DFT results

short-circuited TiC(111)/GaN(0001)/TiC(111) capacitor with a wurtzite film and Ti-terminated electrodes, 8 cation planes thick, rock-salt TiC strained to fit the film, abrupt single-domain model, at the interface that the polarization points toward by r²SCAN+rVV10 (remark: not checked against measurements; the film reconstructed here) → N(film)–Ti(electrode) contacts per unit interface area 34.2 per nm², minimum d(N–Ti) across the interface (film N, electrode Ti) 2.31 Å, mean contact distance between the film's nitrogen and the electrode's titanium atoms 2.32 Å, Ga(film)–Ti(electrode) contacts per unit interface area 34.2 per nm², minimum d(Ga–Ti) across the interface (film Ga, electrode Ti) 3.02 Å, mean contact distance between the film's gallium and the electrode's titanium atoms 3.03 Å